Simulation summary

r²SCAN run on LaRuP2 in P21/m finished: modulus of the ruthenium nuclear quadrupole coupling e²Qq/h = 49.5 MHz, maximum ruthenium nuclear quadrupole resonance (NQR) frequency = 14.8 MHz
r²SCAN+U run on Na4CuPd3O8 in C2/m finished: shortest Cu–O bond length = 1.98 Å, shortest Pd–O bond length = 2.01 Å, shortest Na–O bond length = 2.23 Å
r²SCAN+rVV10 run on HfTeSe4 in C2/m finished: electron m* (∥ b) = 0.14 m0, effective electron mass at 12° to the ab-plane normal = 0.16 m0, electron effective mass at 12° from the a axis = 0.77 m0
r²SCAN+U+rVV10 run on Tl2CoBr2F2 in C2/m finished: largest spin magnetic moment in an atom-centered sphere = 2.53 μB
r²SCAN run on ScZrAs in P4/nmm finished: interband part of Im ε(ω) at a photon energy of 0.5 eV = 48, interband part of Im ε(ω) at a photon energy of 0.75 eV = 28, interband part of Im ε(ω) at a photon energy of 1 eV = 20, interband part of Im ε(ω) at a photon energy of 1.25 eV = 19, interband part of Im ε(ω) at a photon energy of 1.5 eV = 22, interband part of Im ε(ω) at a photon energy of 2 eV = 11
r²SCAN run on Li2RhSi2 in R-3m finished: ΔEf = -0.5 eV per atom
r²SCAN run on Tc2O5 (technetium(V) oxide) in C2/c finished: Drude plasma frequency = 1.99 eV, square root of the mean-square Fermi velocity = 1.84 ×10⁵ m/s, figure of merit ρ0λ = 26.2 ×10⁻¹⁶ Ω m², min. plasma freq. = 1.21 eV, Drude plasma energy (maximum over directions) = 2.62 eV, resistivity × MFP along the best axis = 16.9 ×10⁻¹⁶ Ω m²
r²SCAN run on Au7Sn3 in C2/m finished: ΔEf = 0.0 eV per atom
r²SCAN run on Ba4Ir3O10 in P2_1/c finished: Ir spin moment magnitude (with SOC) = 0.08 μB, total spin moment M_spin with spin–orbit coupling (SOC) = 0.53 μB per formula unit
r²SCAN run on Mn2Ni3Si in P6_3/mmc finished: calculated energy band gap = 0.0 eV
r²SCAN + spin-orbit coupling run on AgRhSnS4 in Imma finished: valence-band spin splitting Δv = 0.00 meV, linear spin-splitting coefficient for holes = 0.00 eV Å, conduction-band spin splitting = 0.00 meV, conduction-band spin-splitting coefficient α = 0.00 eV Å
r²SCAN run on Sc2MnNi9 in P4/mmm finished: local magnetic moment on Sc = -0.12 μB, local magnetic moment on Mn = 3.62 μB
r²SCAN+rVV10 run on (NH4)2Cu(PO3F)2·2H2O in C2/m finished: energy above the ground-state hull = 12 meV per atom, cohesive energy Ec = 4.07 eV per atom, mass density = 2.39 g/cm3
r²SCAN shifted to the HSE06 gap run on Rb4CdNp3O12 in Im-3m finished: threshold energy for direct absorption of 10 per micrometer = 4.25 eV, direct absorption coefficient at 589 nm = 0.00 per μm, ideal PCE at 0.5 μm absorber thickness (direct transitions only) = 0.0 %
r²SCAN run on Hf2CrAl3 in P6_3/mmc finished: V/N = 17 Å3/atom
r²SCAN run on YHfNi10 in Pmmm finished: Y 4d PDOS at EF (states/eV/Y atom) = 0.29, Hf 5d PDOS at EF (states/eV/Hf atom) = 0.44, Ni 3d PDOS at EF (states/eV/Ni atom) = 0.67
r²SCAN+rVV10 shifted to the HSE06 gap run on Cs2BeHfS4 in Fddd finished: refractive index along the a axis at 589 nm = 2.14, refractive index at 589 nm for light polarized along b = 2.00, index of refraction for c-polarized light (589 nm) = 1.98
r²SCAN run on TaNiPt6 in Fmmm finished: V/N = 15 Å3/atom
r²SCAN run on Ti6IrAs2 in P-62m finished: number of electrons in occupied 3d states per Ti atom = 3.0, band center ε_3d − EF of occupied Ti states = -1.70 eV, number of electrons in occupied 5d states per Ir atom = 7.9, band center ε_5d − EF of occupied Ir states = -3.71 eV, number of electrons in occupied 4s states per As atom = 1.6, band center ε_4s − EF of occupied As states = -11.96 eV
r²SCAN+rVV10 run on KTlAl2Br8 in R-3 finished: EFG tensor eigenvalue Vzz for Al = -0.38 ×10²¹ V/m², asymmetry parameter of the electric field gradient at Al = 0.00, modulus of the aluminum nuclear quadrupole coupling e²Qq/h = 1.33 MHz, maximum aluminum nuclear quadrupole resonance (NQR) frequency = 0.399 MHz
r²SCAN run on NbNiB in C2/m finished: mean imaginary dielectric constant ε₂ due to interband transitions at wavelengths of 800 to 2500 nm = 41
r²SCAN run on ZrTaP in Pnma finished: second-order elastic constant C44 = 134 GPa, second-order elastic constant C55 = 91.7 GPa, second-order elastic constant C66 = 147 GPa
r²SCAN run on SrNiGa6 in P4/mmm finished: modulus of the nickel nuclear quadrupole coupling e²Qq/h = 5.65 MHz, maximum nickel nuclear quadrupole resonance (NQR) frequency = 2.82 MHz
HSE run on K3Cr(OH)6 in R-3c finished: calculated energy band gap = 4.6 eV